VFeIrGe in F-43m
functional: RPBE
remark: not the ground state
electronic density of states near the Fermi level (within about 0.2 eV): 0.645 states/eV per atom
mean Fermi speed: 2.054 10⁵ m/s
spin polarization near the Fermi level: 51.23 %
largest on-site spin moment: 1.954 μB

AuMn<sub>2</sub>FeO<sub>4</sub> in Pmmm
functional: LDA
electronic density of states near the Fermi level (within about 0.2 eV): 0.806 states/eV per atom
spin polarization near the Fermi level: -43.22 %
largest on-site spin moment: 3.676 μB

rhombohedral elemental antimony, -2.4% (0001) biaxial strain
functional: LDA
remark: doubtful: the k-mesh, or the interpolation on it, may be too coarse
electronic density of states near the Fermi level (within about 0.2 eV): 0.183 states/eV per atom

bcc elemental ruthenium
functional: GGA-PBE
electronic density of states near the Fermi level (within about 0.2 eV): 2.020 states/eV per atom
mean Fermi speed: 3.605 10⁵ m/s

MoNiCuAl in Pmmm, -0.5% (001) biaxial strain
functional: AM05
electronic density of states near the Fermi level (within about 0.2 eV): 1.031 states/eV per atom
mean Fermi speed: 2.587 10⁵ m/s

MnFe4Pt2Pd3 in Pm
functional: GGA-PBE
electronic density of states near the Fermi level (within about 0.2 eV): 0.710 states/eV per atom
spin polarization near the Fermi level: -52.54 %
largest on-site spin moment: 3.681 μB

Ge2Nb3C3Sn2 in R3m
functional: LDA
electronic density of states near the Fermi level (within about 0.2 eV): 0.685 states/eV per atom

Co6Cu in R-3m, +2% biaxial strain in the (0001) plane
functional: WC
electronic density of states near the Fermi level (within about 0.2 eV): 0.999 states/eV per atom
spin polarization near the Fermi level: -68.02 %
largest on-site spin moment: 1.678 μB

Cu<sub>3</sub>Mg<sub>2</sub>CdSb<sub>4</sub> in P-42m, P = 8 GPa
functional: r2SCAN+rVV10
electronic density of states near the Fermi level (within about 0.2 eV): 0.313 states/eV per atom

PtPdSi2 in Pmn21, -3% biaxial strain in the (001) plane
functional: TPSS
electronic density of states near the Fermi level (within about 0.2 eV): 0.307 states/eV per atom

L12 Pt3Ga in Pm-3m
functional: GGA-PBEsol
electronic density of states near the Fermi level (within about 0.2 eV): 0.622 states/eV per atom
mean Fermi speed: 3.544 10⁵ m/s
G<sub>VRH</sub>: 94.50 GPa
Hill-averaged Young's modulus: 251.7 GPa
elastic constant C<sub>11</sub>: 346.3 GPa
elastic constant C<sub>12</sub>: 200.4 GPa

trizinc diarsenide in Pn-3m, P = 1.5 GPa
functional: LAK
remark: doubtful
electronic density of states near the Fermi level (within about 0.2 eV): 0.106 states/eV per atom

MoH in P4<sub>2</sub>/mmc, fixed TiH cell
functional: revTPSS
electronic density of states near the Fermi level (within about 0.2 eV): 0.682 states/eV per atom
mean Fermi speed: 4.295 10⁵ m/s

PdNi<sub>3</sub>Si<sub>4</sub> in Pm
functional: LDA
electronic density of states near the Fermi level (within about 0.2 eV): 0.276 states/eV per atom

B2 PtTi in Pm-3m
functional: GGA-PBE
remark: doubtful
electronic density of states near the Fermi level (within about 0.2 eV): 1.454 states/eV per atom

Ti<sub>2</sub>Ta<sub>2</sub>NbCo<sub>5</sub> in P4/mmm
functional: r²SCAN
electronic density of states near the Fermi level (within about 0.2 eV): 1.084 states/eV per atom

W<sub>4</sub>TaN<sub>5</sub> in I4/m, P = 3 GPa
functional: GGA-PBE
electronic density of states near the Fermi level (within about 0.2 eV): 0.405 states/eV per atom

WMo4C5 in Amm2, -1.6% biaxial strain in the (001) plane
functional: GGA-PBEsol
electronic density of states near the Fermi level (within about 0.2 eV): 0.202 states/eV per atom
strain-induced change in total energy: 14.48 meV/atom
average in-plane stress (σ<sub>xx</sub> + σ<sub>yy</sub>)/2 (tensile > 0): -14.51 GPa

TaCrCN in P3m1, fixed TaMoCN cell
functional: r²SCAN
electronic density of states near the Fermi level (within about 0.2 eV): 0.497 states/eV per atom
mean Fermi speed: 2.206 10⁵ m/s

Ba<sub>2</sub>RuTaO<sub>6</sub> in Fm-3m
functional: r²SCAN
electronic density of states near the Fermi level (within about 0.2 eV): 0.343 states/eV per atom
spin polarization near the Fermi level: -99.88 %
largest on-site spin moment: 0.768 μB

fluorite iridium(IV) oxide
functional: GGA-PBEsol
electronic density of states near the Fermi level (within about 0.2 eV): 0.458 states/eV per atom
mean Fermi speed: 4.699 10⁵ m/s

hafnium(III) nitride in P6<sub>3</sub>/mmc, initially P63/mmc
functional: LDA
electronic density of states near the Fermi level (within about 0.2 eV): 0.242 states/eV per atom
mean Fermi speed: 7.253 10⁵ m/s

CoRuNi<sub>2</sub>Ge<sub>4</sub> in Pm, +2.4% uniaxial deformation along [010], cell otherwise fixed
functional: GGA-PBE
electronic density of states near the Fermi level (within about 0.2 eV): 0.392 states/eV per atom

Pb<sub>2</sub>Pd<sub>3</sub>Al in R-3m
functional: GGA-PBEsol
electronic density of states near the Fermi level (within about 0.2 eV): 0.550 states/eV per atom

Cd<sub>4</sub>As<sub>2</sub>S in P3m1
functional: r²SCAN
electronic density of states near the Fermi level (within about 0.2 eV): 0.066 states/eV per atom

PtCo<sub>3</sub>Ge<sub>2</sub>Si<sub>2</sub> in Pm, uniaxial strain ε = -2% along [001]
functional: WC
electronic density of states near the Fermi level (within about 0.2 eV): 0.467 states/eV per atom

PbSi<sub>3</sub>C<sub>4</sub> in R3m
functional: GFN1-xTB (tight binding)
electronic density of states near the Fermi level (within about 0.2 eV): 0.348 states/eV per atom

Ti6CoCu in P-6m2
functional: GGA-PBEsol
electronic density of states near the Fermi level (within about 0.2 eV): 1.387 states/eV per atom
largest on-site spin moment: 0.003 μB

strontium iron niobate in P4/mmm
functional: GGA-PBEsol
electronic density of states near the Fermi level (within about 0.2 eV): 0.280 states/eV per atom
spin polarization near the Fermi level: -41.19 %
largest on-site spin moment: 2.830 μB

CeCu2Ge2 in I4/mmm
functional: r²SCAN
remark: doubtful
electronic density of states near the Fermi level (within about 0.2 eV): 0.339 states/eV per atom
spin polarization near the Fermi level: 29.56 %

GaAl2N2As in P3m1
functional: LDA
electronic density of states near the Fermi level (within about 0.2 eV): 0.179 states/eV per atom

NaNiS2 in C2/c, on the lattice of NaNiSe2
functional: LAK
electronic density of states near the Fermi level (within about 0.2 eV): 0.583 states/eV per atom